DFT results

Formula, Space group, Case, Theory, Computed bandgap energy [eV]
InAlPAs, "R3m, #160", +2% biaxial strain in the (0001) plane, HSE06@PBE, 1.5